Simulation summary

HSE06 ΔSCF on r2SCAN+rVV10 geometries predicts that a surface O atom (bonded to 3 Hf, and to Nb of the adsorbate; 0.4 Å below the adsorbate-free surface's top heavy atom) beside reacted NbCl5 (split into Cl4Nb (on Hf and O) and Cl (on Hf)) on clean m-HfO₂(-111) (at a coverage of 0.76/nm²) (remark: its lab check passed, but had no case like this; other products may be lower) has a core-level O 1s binding energy (from the vacuum level of the adsorbate-free surface, calibrated to one measured line) of 535.95 eV and a core-level O 1s binding-energy shift (relative to the substrate's own line) of 0.46 eV.